{"compound": "orthorhombic RuNbO₄", "space_group": "Cmmm", "method": "LDA", "formation energy per atom [eV atom⁻¹]": -2.23}
{"compound": "Hf2Ti5IrSi8", "space_group": "Pm", "method": "PET-OMat-S (machine-learned potential)", "formation energy per atom [eV atom⁻¹]": -0.69}
{"compound": "hexagonal NbMo₃S₈", "space_group": "P-6m2", "method": "PBE", "remark": "doubtful: it includes the strain energy of another functional's geometry", "formation energy per atom [eV atom⁻¹]": -0.91}
{"compound": "trigonal ordered Hg₀.₅Zn₀.₅Se", "space_group": "P3m1", "method": "PBE+D3(BJ)", "formation energy per atom [eV atom⁻¹]": -0.37}
{"compound": "orthorhombic HfZr₂NbO₈", "space_group": "Amm2", "method": "SevenNet-0 (machine-learned potential)", "formation energy per atom [eV atom⁻¹]": -3.12}
{"compound": "NbSiC2", "space_group": "R3m", "method": "PBE", "formation energy per atom [eV atom⁻¹]": 0.09}
{"compound": "rhombohedral SrSc₂HfO₆", "space_group": "R32", "method": "PBEsol", "formation energy per atom [eV atom⁻¹]": -3.29}
{"compound": "trigonal Sn₆C₅Ge", "space_group": "P3m1", "method": "SevenNet-0 (machine-learned potential)", "formation energy per atom [eV atom⁻¹]": 0.71}